First-principles data

When the (100) surface of La2Ir2Ni in Immm (6.4 Å film) is calculated with BLYP, the E_surf is 1.20 J m⁻². We ran optPBE-vdW on a (100)-oriented Al3PtRu2 surface in Cmmm (8.4 Å slab) (remark: doubtful: it includes the strain energy of another functional's geometry) and found that its E_surf is 2.24 J m⁻². We ran r2SCAN+rVV10 on a (11-20)-oriented NiPd2Ge4 surface in R-3m (9.6 Å slab) (remark: doubtful: it includes the strain energy of another functional's geometry) and found that its E_surf is 1.23 J m⁻². When a (101)-oriented Ni5Co surface in P4/mmm (4.8 Å slab) is calculated with EAM (force field), the E_surf is 2.08 J m⁻². We ran DFT-PBEsol on a (11-20)-oriented Cd2Mg2S3Te surface in R3m (4.2 Å slab) and found that its E_surf is 0.33 J m⁻². We ran r2SCAN+rVV10 on a (110)-oriented Pb4SSe2Te surface in P4/mmm (12.3 Å slab) and found that its E_surf is 0.24 J m⁻². We ran HISS on a (110)-oriented AgNbHf2 surface in P4/mmm (9.5 Å slab) (remark: doubtful: it includes the strain energy of another functional's geometry) and found that its E_surf is 2.01 J m⁻². We ran AM05 on a (311)-oriented L12 Pd3Fe surface (6.9 Å slab) (remark: doubtful: it includes the strain energy of another functional's geometry) and found that its E_surf is 2.08 J m⁻². When a (100)-oriented Ag8Pd3 surface in C2/m (8.6 Å slab) is calculated with EAM (force field), the E_surf is 1.17 J m⁻². When a (11-20)-oriented NiRhBa2 surface in R3m (4.2 Å slab) is calculated with DFT-r2SCAN, the E_surf is 0.62 J m⁻². When a (110)-oriented Zn3NbTi2 surface in P4/mmm (7.9 Å slab) is calculated with DFT-PBEsol, the E_surf is 2.01 J m⁻². We ran DFT-PBEsol on a (100)-oriented SnAs surface in I4mm (5.9 Å slab) and found that its E_surf is 0.70 J m⁻². We ran MS-PBEl on the (001) surface of LaPtAl in Pnma (15.6 Å film) (remark: doubtful: it includes the strain energy of another functional's geometry) and found that its E_surf is 1.26 J m⁻². When the (110) surface of Ba2Se3 in I41md (12.8 Å film) is calculated with DFT-PBEsol, the E_surf is 0.37 J m⁻². When a (10-10)-oriented Sn2Al3RhY3 surface in P-62m (18.6 Å slab) is calculated with vdW-DF3-opt2 (remark: doubtful: it includes the strain energy of another functional's geometry), the E_surf is 1.20 J m⁻². We ran DFT-HSE06 on a (010)-oriented La6PAs5 surface in C2/m (19.4 Å slab) (remark: doubtful: it includes the strain energy of another functional's geometry) and found that its E_surf is 1.19 J m⁻².